## GeSe in P63mc
rev-vdW-DF2 results
structural energy difference relative to the Pnma form: 152.0 meV per atom

## zinc blende HgO
r2SCAN results
remark: doubtful: it includes the strain energy of another functional's geometry
structural energy difference relative to the Pnma form: 198.0 meV per atom

## PtSi in F-43m
AM05 results
remark: doubtful: it includes the strain energy of another functional's geometry
structural energy difference relative to the Pnma form: 403.9 meV per atom

## cubic perovskite CsPbI3
SevenNet-0 (machine-learned potential) results
structural energy difference relative to the Pnma form: 56.44 meV per atom

## fluorite TiO2 in Fm-3m
GFN1-xTB (tight binding) results
structural energy difference relative to the Pnma form: 242.2 meV per atom

## BaH2 in P63/mmc
PBE+D3 results
remark: doubtful: it includes the strain energy of another functional's geometry
structural energy difference relative to the Pnma form: 23.42 meV per atom

## KNO3 in Pmmn, started as P21/m
LDA results
structural energy difference relative to the Pnma form: -1.80 meV per atom

## EuGe2-type BaSi2
LDA results
remark: doubtful: it includes the strain energy of another functional's geometry
structural energy difference relative to the Pnma form: -47.17 meV per atom

## zinc blende CrP
MACE-MPA-0 (machine-learned potential) results
structural energy difference relative to the Pnma form: 617.4 meV per atom

## FeB in I41/amd
PET-OMat-S (machine-learned potential) results
structural energy difference relative to the Pnma form: -8.42 meV per atom

## CaCo2O4 in Fd-3m
PBEsol results
structural energy difference relative to the Pnma form: 81.55 meV per atom

## tetragonal SrZrO3 in I4/mcm
r2SCAN results
structural energy difference relative to the Pnma form: 9.39 meV per atom

## β-SnSe
PBE results
remark: doubtful: it includes the strain energy of another functional's geometry
structural energy difference relative to the Pnma form: 8.78 meV per atom

## K2NiF4-type Ca2SiO4 in I4/mmm
LDA results
remark: doubtful: it includes the strain energy of another functional's geometry
structural energy difference relative to the Pnma form: 58.66 meV per atom

## CaF2 in P4/mmm
r2SCAN results
remark: doubtful: it includes the strain energy of another functional's geometry
structural energy difference relative to the Pnma form: 211.9 meV per atom

## HfSi in Cmmm
PET-OMat-S (machine-learned potential) results
structural energy difference relative to the Pnma form: 358.5 meV per atom

## GeF2 in P42/mnm
PET-MAD-S 1.6 (machine-learned potential) results
remark: doubtful: it includes the strain energy of another functional's geometry
structural energy difference relative to the Pnma form: 222.7 meV per atom

## NiGe in P63/mmc
PBE results
remark: doubtful: it includes the strain energy of another functional's geometry
structural energy difference relative to the Pnma form: 31.89 meV per atom

## ThSi in P63/mmc, started as NiAs type
MACE-MPA-0 (machine-learned potential) results
structural energy difference relative to the Pnma form: 383.2 meV per atom

## LiCoPO4 in R-3
PET-OMat-S (machine-learned potential) results
remark: doubtful: it includes the strain energy of another functional's geometry
structural energy difference relative to the Pnma form: 24.97 meV per atom

## NaSbO3 in Cmcm
r2SCAN+D3(BJ) results
remark: doubtful: it includes the strain energy of another functional's geometry
structural energy difference relative to the Pnma form: 11.13 meV per atom

## BiFeO3 in Pm-3m
MACE-MPA-0 (machine-learned potential) results
structural energy difference relative to the Pnma form: 198.7 meV per atom

## CoP in Fm-3m
PET-OMat-S (machine-learned potential) results
structural energy difference relative to the Pnma form: 530.2 meV per atom

## HAlO2 in Cmc21
MACE-MPA-0+D3(BJ) (machine-learned potential) results
structural energy difference relative to the Pnma form: 5.22 meV per atom